Compound, Space group, Method, Result
LiCaGaF6, P-31c, r²SCAN, NN Ga–F separation 1.89 Å; NN Li–F separation 2.00 Å; NN Ca–F separation 2.28 Å
C₄H₉O₃ReS, P2₁2₁2₁, r2SCAN+rVV10, NN H–C separation 1.09 Å; NN C–O separation 1.45 Å; NN Re–O separation 1.70 Å; NN C–S separation 1.82 Å
RbTbSe2, R-3m, r2SCAN+rVV10, NN Tb–Se separation 2.89 Å; NN Rb–Se separation 3.40 Å
Zn₂YLaAs₂O₂, P4mm, r²SCAN, NN Y–O separation 2.25 Å; NN La–O separation 2.38 Å; NN Zn–As separation 2.54 Å
dimagnesium silicate, Cmc2₁, r²SCAN, NN Si–O separation 1.71 Å; NN Mg–O separation 2.00 Å
TlCrF4, C2/c, r2SCAN+U, NN Cr–F separation 1.88 Å; NN Tl–F separation 2.63 Å
Sr3ZnIrO6, C2/c, r²SCAN, NN Ir–O separation 1.99 Å; NN Zn–O separation 2.07 Å; NN Sr–O separation 2.45 Å
La₃Fe₂O₁₀ (lanthanum iron oxide), C2/m, r2SCAN+U, NN Fe–O separation 1.82 Å; NN La–O separation 2.39 Å
ZrGe₂O₆, P3̄1m, r²SCAN, NN Ge–O separation 1.89 Å; NN Zr–O separation 2.13 Å
Ba₂CrMoO₆ (barium chromium molybdenum oxide), I4/mmm, r2SCAN+U, NN Mo–O separation 1.92 Å; NN Cr–O separation 2.02 Å; NN Ba–O separation 2.82 Å
CaAgInF₆ (calcium silver indium fluoride), P4₂nm, r²SCAN, NN In–F separation 2.08 Å; NN Ca–F separation 2.24 Å; NN Ag–F separation 2.37 Å
L12 Co₃Ti, -, r²SCAN, NN Ti–Co separation 2.54 Å
olivine-type CaYGaO4, Pnma, r²SCAN, NN Ga–O separation 1.81 Å; NN Y–O separation 2.22 Å; NN Ca–O separation 2.31 Å
Cd3ZnO4, Pmn21, r²SCAN, NN Zn–O separation 1.97 Å; NN Cd–O separation 2.18 Å
NiTeO₄, P2₁/c, r2SCAN+U, NN Te–O separation 1.86 Å; NN Ni–O separation 2.04 Å
KCdCO₃F, P6̄c2, r²SCAN, NN C–O separation 1.29 Å; NN Cd–F separation 2.23 Å; NN K–O separation 2.83 Å
Ni₄Mo₄O₁₉, P1, r2SCAN+U, NN O–O separation 1.21 Å; NN Mo–O separation 1.73 Å; NN Ni–O separation 1.78 Å
Ca(OH)Cl, P63mc, r²SCAN, NN O–H separation 0.97 Å; NN Ca–O separation 2.33 Å; NN H–Cl separation 2.68 Å
PbZr3O8, I-42m, r²SCAN, NN Pb–O separation 2.08 Å; NN Zr–O separation 2.08 Å
NiMnSe2, P-3m1, r²SCAN, NN Ni–Se separation 2.56 Å; NN Mn–Se separation 2.67 Å
6H hexagonal perovskite MoCr₂Ba₃O₉, -, r2SCAN+U, NN Mo–O separation 1.93 Å; NN Cr–O separation 1.95 Å; NN Ba–O separation 2.76 Å
Ba₂MgO₃ (barium magnesium oxide), C2/c, r²SCAN, NN Mg–O separation 1.94 Å; NN Ba–O separation 2.63 Å
SbP2O6F, C2/c, r²SCAN, NN P–O separation 1.47 Å; NN Sb–O separation 2.03 Å; NN Sb–F separation 2.22 Å
Zn₅SeS₄, P3m1, r²SCAN, NN Zn–S separation 2.33 Å; NN Zn–Se separation 2.41 Å